First-principles data

* Pt2W (Cmcm, no. 63): DFT (PBEsol) resistivity at 300 K 21.2 μΩ cm